Within DFT-r2SCAN, NaNd2RuO6 (P21/c) (remark: 4f levels left out) is found to have a calculated band gap of 1.48 eV.
TbCoC (P42/mmc) was studied in DFT-r2SCAN (remark: 4f levels left out), where its calculated band gap equals 0.00 eV.
Ag2GeSe2S (Cmc21) was studied in r2SCAN+rVV10, where its calculated band gap equals 0.47 eV.
Within r2SCAN+rVV10, CoFeS2 (Aem2) is found to have a calculated band gap of 0.75 eV.